{"formula": "Al 6-mer on clean Si(100) reconstructed p(2×2) with buckled dimers", "case": "minimum-energy configuration found, non-reacted with the surface", "xc": "r2SCAN+rVV10", "remark": "this method missed its lab check; the flat form isn't level", "Eb/n relative to isolated adatoms (positive = attractive) [eV]": 0.46, "energy cost of splitting off one atom as an isolated adatom [eV]": -0.25, "ΔE per atom relative to bulk metal [eV]": 0.00, "binding energy per atom relative to free atoms (positive = bound) [eV]": 3.74, "fragmentation energy, N → 4 + 2 atoms, both fragments adsorbed [eV]": -0.33, "fragmentation energy, N → 3 + 3 atoms, both fragments adsorbed [eV]": -0.98}
{"formula": "Mo_5 on clean Ti-terminated TiN(111)", "case": "minimum-energy configuration found, non-reacted with the surface", "xc": "r2SCAN+rVV10", "remark": "this method missed its lab check; the program warned about an electronic state; the slab's magnetism may be an artefact", "Eb/n relative to isolated adatoms (positive = attractive) [eV]": 0.97, "energy cost of splitting off one atom as an isolated adatom [eV]": 1.06, "ΔE per atom relative to bulk metal [eV]": 1.04, "binding energy per atom relative to free atoms (positive = bound) [eV]": 4.94, "fragmentation energy, N → 3 + 2 atoms, both fragments adsorbed [eV]": 1.06}
{"formula": "gold cluster containing 6 atoms on alpha-cristobalite SiO₂(101), single silanol density 4.9 per nm²", "case": "minimum-energy configuration found, non-reacted with the surface", "xc": "r2SCAN+rVV10", "remark": "this method missed its lab check", "Eb/n relative to isolated adatoms (positive = attractive) [eV]": 1.88, "energy cost of splitting off one atom as an isolated adatom [eV]": 2.99, "ΔE per atom relative to bulk metal [eV]": 1.40, "binding energy per atom relative to free atoms (positive = bound) [eV]": 2.42, "fragmentation energy, N → 4 + 2 atoms, both fragments adsorbed [eV]": 2.03, "fragmentation energy, N → 3 + 3 atoms, both fragments adsorbed [eV]": 3.53}